Computed values

| Crystal | Case | Theory | Remark | log10 θ_mol,eq (fractional, non-reactive) at 250 °C |
|---|---|---|---|---|
| methylated a-SiO2 (SiOCH model, 2.8 Si-CH3/nm², 1.4 OH/nm²) after the reaction O-H* + MoOCl4 → O-MoOCl3* + HCl | H2 adsorbed, 1.45 nm² slab cell, gas phase at 10 Pa | transition-state theory on r²SCAN+rVV10 | not checked against measurements; one patch of a glass that a learned potential made; the reference surface relaxed to a lower form; the slab may have a lower form | -7.4 |
| β-Si3N4(0001) with 6.0 OH and 6.0 NH per nm² | dicarbonyl(methylcyclopentadienyl)(nitrosyl)molybdenum adsorbed, 1.50 nm² cell, gas at 10 Pa | transition-state theory on ωB97M-V//r²SCAN+rVV10 | not checked against measurements; the slab has a lower form | -6.2 |